First-principles data

PbBiCuO<sub>2</sub>Te (space group P4/nmm), (001) facet; r²SCAN+rVV10; valence band maximum below the vacuum level: 2.44 eV
ZrPt<sub>2</sub>Sn<sub>3</sub> (space group P-4m2); r²SCAN+rVV10; E<sub>f</sub>: -0.77 eV/atom